- Ba<sub>3</sub>TaN<sub>3</sub> (space group Cmcm): r²SCAN crystal density 6.458 g/cm³, mean NN distance 2.311 Å, cell length a 9.435 Å, unit-cell edge length b 11.67 Å, length of lattice vector c 5.929 Å, mean distance between the Ba site and its first-shell neighbors 2.909 Å
- ordered LaAgSb<sub>0.5</sub>P<sub>0.5</sub> (space group P-6m2): TM (remark: doubtful: it includes the strain energy of another functional's geometry) ΔE<sub>f</sub> -0.77 eV per atom
- Sn3GeC2Pb2 (space group R3m): HSE theoretical VBM–CBM gap 0.00 eV
- NbO (space group R-3m): rev-vdW-DF2 (remark: without LO-TO splitting) highest-frequency Γ mode without LO–TO splitting 388 cm⁻¹